Task: estimate the SevenNet-l3i5 (machine-learned potential) result for ordered LaP0.25Sb0.25As0.5 in Cmmm.
Answer: G_Hill 31.88 GPa, VRH Young's modulus 82.08 GPa, maximum zone-centre vibrational frequency of the computational cell 211.4 cm-1, ΔE_mix vs. Cmmm La4PAs3 and Cmmm La4PSb3 8.729 meV per atom, polycrystalline Poisson's ratio ν (Hill average) 0.287 and longitudinal sound velocity vl (polycrystalline) 4.279 km/s

Q: What does PET-MAD-S 1.6 (machine-learned potential) give for SnY2Te4 in C2/m (remark: without LO-TO splitting)?
A: The ω_max(Γ) is 175 cm-1.

Task: estimate the r2SCAN meta-GGA result for ordered CsFeI0.5Br2.5 in Cm.
Answer: formation enthalpy -1.34 eV atom⁻¹

Q: What does DFT (PBEsol) give for a (110)-oriented surface of GaLiSi in F-43m (4.1 Å thick film)?
A: The work function Φ is 3.47 eV.

Q: What does AM05 give for In2Ni9La in P4/mbm?
A: The D(E) averaged from about 0.4 eV below to about 0.4 eV above EF is 1.368 states/eV per atom and the maximum local spin moment is 0.001 Bohr magnetons.

Q: What does DFT (PBEsol) give for Ga2ZnIr3 in P4/mmm?
A: The minimum optical phonon frequency ω_min at the Γ point (imaginary modes negative) is 64.09 cm-1.

Task: estimate the r2SCAN meta-GGA result for the Zn_Al defect in AlCuSSe in I212121 (12.5% Zn doping).
Answer: calculated widest gap in the density of states around EF 1.869 eV and calculated E_LUMO − E_HOMO 0.000 eV

Task: estimate the r2SCAN+SOC result for the La_Ag^× defect in In5AgLa in P4/mmm (28-atom simulation cell, with respect to the elemental phases) (remark: doubtful: it includes the strain energy of another functional's geometry).
Answer: formation enthalpy 1.70 eV

Q: What does r2SCAN+rVV10 give for Ti2FeCoSb2 in R3m (remark: doubtful)?
A: The D(E) averaged from about 0.4 eV below to about 0.4 eV above EF is 0.435 states/eV per atom, the electron spin polarization in an energy window around EF is -66.44 % and the maximum local spin moment is 1.823 Bohr magnetons.

Q: What does r2SCAN meta-GGA give for the V_Ge^× defect (site 1 of 6) in SnGe6 in R-3m (supercell of 42 atoms)?
A: The mean outward relaxation of the nearest neighbours around the defect is -0.409 Å and the largest atomic shift in the host crystal is 0.453 Å.

Task: estimate the r2SCAN+rVV10 result for a (010)-oriented surface of OII-HfO2 (6.6 Å thick film) (remark: doubtful).
Answer: ionisation energy 8.24 eV

Task: estimate the r2SCAN meta-GGA result for the Sn_Hf defect (next to 2 S and 4 Se) in a sheet of ordered Hf0.4Zr0.6S1.4Se0.6 (site fraction 1/4).
Answer: substitutional energy 4.06 eV